Computed values

An oxygen–lanthanum divacancy in A-La2O3 (charge -2, spin 1/2, on the O site with 4 La at a mean 2.39 Å, about Cs symmetry, nucleus: La with 7 O at 2.35 to 2.71 Å, 3.95 Å from the atom with the most spin, mean of 2 alike) was studied in PBEsol on HSE06 geometries (remark: the isotropic part lacks core polarization), where its ¹³⁹La isotropic hyperfine coupling constant equals 16.7 MHz and its lanthanum-139 axial hyperfine parameter b (with A∥ = a + 2b) equals 0.28 MHz.